Computed values

| formula | space group | theory | remark | ω_max(Γ) [1/cm] |
|---|---|---|---|---|
| Cd2Mg5Se7 | R3m | r2SCAN | without LO-TO splitting | 331 |